DFT results

Calculations on Cu3Mg(11-20) (space group R-3m) (6.8 Å thick film) with revPBE (remark: doubtful: it includes the strain energy of another functional's geometry) yield a surface energy of 1.07 J m⁻².